Computed values

tetragonal La2SbAs (P4/mmm, #123) by rev-vdW-DF2 (remark: doubtful: it includes the strain energy of another functional's geometry) → energy relative to the composition-weighted average of LaSb and LaAs in their Fm-3m forms 49.90 meV/atom